Simulation summary

formula & space group & system & functional & remark & result \\
\hline
w-AlN & - & complex of scandium replacing aluminum and lithium replacing aluminum, charge 0, spin 1, about Cs symmetry, nucleus: N with 2 Al at 1.83 Å, 1 Li at 1.96 Å and 1 Sc at 2.02 Å, 3.17 Å from the atom with the most spin & PBEsol on HSE06 geometries & - & a$_{iso}$(¹⁴N) 4.70 MHz; ¹⁴N dipolar HFCC A$_{dip}$ (A∥ = A$_{iso}$ + 2A_dip) 5.33 MHz; ¹⁴N nuclear quadrupole coupling constant -1.54 MHz; spin density integrated over the atom's Voronoi cell 0.255 electrons \\
wurtzite GaN & P63mc & Zn on Ga's site next to a vacancy of N, charge +1, spin 1/2, about Cs symmetry, nucleus: Ga with 4 N at 1.93 to 1.98 Å, 3.07 Å from the atom with the most spin, mean of 2 alike & PBEsol on HSE06 geometries & this charge is never the stable one; rough, as it's sensitive to the k-mesh; the isotropic part lacks core polarization & isotropic hf interaction constant a of ⁶⁹Ga 28.4 MHz; axial hyperfine coupling constant b of ⁶⁹Ga (with A∥ = a + 2b) 1.69 MHz \\
added fluorine atom in amorphous TaC & - & in one cell, at the most stable site, with nearby atoms Ta 2.20, Ta 2.20, Ta 2.21 Å away, without zero-point energy & RPBE on rescaled r²SCAN geometries & not checked against measurements; a site's energy may be too low, if the glass itself settled; a most stable site has a host atom moved to another place, and a lower one may have been missed; a learned potential made the glass & solution energy per atom at the energetically most favourable site, relative to F$_{2}$(g) -3.21 eV \\
dissociation of adsorbed N2H4 into adsorbed NH2NH and H on F-precovered Rh(111) (11.9 F atoms per nm²) & - & surface cell area 1.01 nm² & harmonic transition-state theory on r²SCAN+rVV10//rev-vdW-DF2 & the same calculation in rev-vdW-DF2 missed its lab check on clean surfaces' barriers; a lower path, on which other bonds change too, may exist; the slab's lower magnetic state isn't used & log10(k$_{1}$/s⁻¹), forward step, T = 200 °C -10.4; log10(k$_{1}$/s⁻¹), forward step, T = 300 °C -6.1; log10(k$_{1}$/s⁻¹), forward step, T = 400 °C -3.2; common logarithm of the rate constant of the back reaction in s⁻¹ per site, at 300 °C and unit coverages 2.6 \\
wurtzite ZnO with Na on 25% of the cation sites and In on 25% of the cation sites & - & stress-free, one quasi-random Zn24Na12In12O48 cell, uniform polarization reversal through the layered hexagonal structure & r²SCAN & the same calculation in r2SCAN+rVV10 missed its lab check; real films switch at far lower fields & intrinsic coercive field for forward switching, from the steepest slope of the energy path 4.0 MV/cm; backward intrinsic coercive field (maximum-slope estimate from the switching path) 5.5 MV/cm \\
In-Ga-Zn oxide (amorphous, 4:1:1 metal atomic ratio) & - & Ga atom (bonded to 4 O; 3.53 Å from the defect) at interstitial H (charge -1; as H on metal; nearest metals In at 1.9 Å, In at 2.0 Å, In at 2.7 Å, In at 2.9 Å and In at 3.5 Å) & r²SCAN & such values missed their lab check; a learned potential made the glass; usually not the lowest form at this charge & ⁷¹Ga C_Q 9.8 MHz; electric field gradient asymmetry parameter 0.51 \\
zinc-blende CdTe & - & bromine replacing tellurium, charge +1 & r²SCAN & such values missed their lab check, which had only other elements & average change in cadmium 3d binding energy from its perfect-crystal value for 4 atoms 3.0 Å from the defect center (initial-state approximation) 0.46 eV; average change in tellurium 3d binding energy from its perfect-crystal value for 11 atoms 4.6 Å from the defect center (initial-state approximation) 0.30 eV \\
amorphous ternary oxide containing gallium and zinc in a mole ratio of 1 to 2 & - & O atom (bonded to 1 Ga and 2 Zn; 3.84 Å from the defect) at an O vacancy (charge 0; the missing O was bonded to 4 Zn; nearest metals Zn at 1.7 Å, Zn at 1.8 Å, Zn at 2.0 Å, Zn at 3.1 Å and Zn at 3.3 Å) & r²SCAN & such values missed their lab check; a learned potential made the glass & ¹⁷O quadrupolar coupling constant C_Q 4.78 MHz; electric field gradient asymmetry parameter 0.41 \\